Au4SrSi2 [Cmmm]; r2SCAN; ε″ (interband, 3 eV) 12; ε″ (interband, 5 eV) 5.8
PdGeTe4 [P2/m]; r2SCAN+rVV10; ε″ (interband, 0.5 eV) 89; ε″ (interband, 0.75 eV) 78; ε″ (interband, 1 eV) 82; ε″ (interband, 1.25 eV) 62; ε″ (interband, 1.5 eV) 43; ε″ (interband, 2 eV) 19
Sn2Pt9Ge [P4/mmm]; r2SCAN; ε″ (interband, 0.5 eV) 12; ε″ (interband, 0.75 eV) 14; ε″ (interband, 1 eV) 18; ε″ (interband, 1.25 eV) 21; ε″ (interband, 1.5 eV) 25; ε″ (interband, 2 eV) 39
Sr8Pd3Pt2 [Cmmm]; r2SCAN; ε″ (interband, 0.5 eV) 44; ε″ (interband, 0.75 eV) 36; ε″ (interband, 1 eV) 30; ε″ (interband, 1.25 eV) 28; ε″ (interband, 1.5 eV) 23; ε″ (interband, 2 eV) 12
Rh2NaO4 [Pnma]; r2SCAN; ε″ (interband, 0.5 eV) 20; ε″ (interband, 0.75 eV) 7.3; ε″ (interband, 1 eV) 6.3; ε″ (interband, 1.25 eV) 7.2; ε″ (interband, 1.5 eV) 4.9; ε″ (interband, 2 eV) 2.4
PtY2Se [Cmcm]; r2SCAN; ε″ (interband, 0.5 eV) 63; ε″ (interband, 0.75 eV) 20; ε″ (interband, 1 eV) 10; ε″ (interband, 1.25 eV) 8.2; ε″ (interband, 1.5 eV) 7.4; ε″ (interband, 2 eV) 6.5
TiAgS2 [P63/mmc]; r2SCAN; ε″ (interband, 0.5 eV) 5.6; ε″ (interband, 0.75 eV) 13; ε″ (interband, 1 eV) 12; ε″ (interband, 1.25 eV) 7.6; ε″ (interband, 1.5 eV) 8.5; ε″ (interband, 2 eV) 6.9
Y5Sc [P-62m]; r2SCAN; ε″ (interband, 3 eV) 11; ε″ (interband, 5 eV) 4.3
CuRhYGe2 [I-4m2]; r2SCAN; ε″ (interband, 3 eV) 10; ε″ (interband, 5 eV) 8.5
NiIr3 [C2/m]; r2SCAN; ε″ (interband, 3 eV) 19; ε″ (interband, 5 eV) 6.7
TaAuS2 [P-6m2]; r2SCAN; ε″ (interband, 3 eV) 7.8; ε″ (interband, 5 eV) 9.8
ZnPdTi [P4/nmm]; r2SCAN; ε″ (interband, 0.5 eV) 41; ε″ (interband, 0.75 eV) 35; ε″ (interband, 1 eV) 28; ε″ (interband, 1.25 eV) 27; ε″ (interband, 1.5 eV) 24; ε″ (interband, 2 eV) 32
CuPd5Ni4 [P4/mmm]; r2SCAN; ε″ (interband, 0.5 eV) 76; ε″ (interband, 0.75 eV) 42; ε″ (interband, 1 eV) 35; ε″ (interband, 1.25 eV) 34; ε″ (interband, 1.5 eV) 29; ε″ (interband, 2 eV) 17
Zr2Ru [I4/mmm]; r2SCAN; ε″ (interband, 3 eV) 22; ε″ (interband, 5 eV) 11
Al2PdNb [P4/mmm]; r2SCAN; ε″ (interband, 3 eV) 15; ε″ (interband, 5 eV) 6.7
AuPt2Y3 [P4/mmm]; r2SCAN; ε″ (interband, 0.5 eV) 55; ε″ (interband, 0.75 eV) 22; ε″ (interband, 1 eV) 11; ε″ (interband, 1.25 eV) 7.7; ε″ (interband, 1.5 eV) 7.3; ε″ (interband, 2 eV) 6.9
Ti4Ga5Al [P4/m]; r2SCAN; ε″ (interband, 3 eV) 17; ε″ (interband, 5 eV) 16
Al2Ag9Sr3 [Immm]; r2SCAN; ε″ (interband, 0.5 eV) 106; ε″ (interband, 0.75 eV) 66; ε″ (interband, 1 eV) 45; ε″ (interband, 1.25 eV) 24; ε″ (interband, 1.5 eV) 18; ε″ (interband, 2 eV) 12
HfNbRh6 [P4/mmm]; r2SCAN; ε″ (interband, 3 eV) 30; ε″ (interband, 5 eV) 10
Ba2CuZn3Ge4 [P-4m2]; r2SCAN; ε″ (interband, 3 eV) 16; ε″ (interband, 5 eV) 8.0
AgRh2Sc4 [R-3m]; r2SCAN; ε″ (interband, 0.5 eV) 38; ε″ (interband, 0.75 eV) 33; ε″ (interband, 1 eV) 24; ε″ (interband, 1.25 eV) 25; ε″ (interband, 1.5 eV) 21; ε″ (interband, 2 eV) 12
Y4Ru3Rh [Pmmm]; r2SCAN; ε″ (interband, 0.5 eV) 40; ε″ (interband, 0.75 eV) 18; ε″ (interband, 1 eV) 12; ε″ (interband, 1.25 eV) 10; ε″ (interband, 1.5 eV) 11; ε″ (interband, 2 eV) 11
TaVPt2 [P4/mmm]; r2SCAN; ε″ (interband, 0.5 eV) 36; ε″ (interband, 0.75 eV) 41; ε″ (interband, 1 eV) 44; ε″ (interband, 1.25 eV) 40; ε″ (interband, 1.5 eV) 34; ε″ (interband, 2 eV) 28
La5AsTe4 [I4/mmm]; r2SCAN+rVV10; ε″ (interband, 3 eV) 3.7; ε″ (interband, 5 eV) 9.6